Calculated properties

With DFT (PBEsol), we obtain for CoPt2Sn in P4/mmm (on the lattice of RhPt2Sn) a lowest optical phonon frequency at Γ (imaginary shown as negative) of 52.46 1/cm.
With r2SCAN meta-GGA, we obtain for Al5PAs3Sb in Imm2 a lowest optical phonon frequency at Γ (imaginary shown as negative) of 65.34 1/cm, a lattice thermal conductivity (κ_xx + κ_yy + κ_zz)/3 at 300 K of 38.70 W/m-K and a κ_l,avg (300 K, no isotope scattering) of 39.10 W/m-K.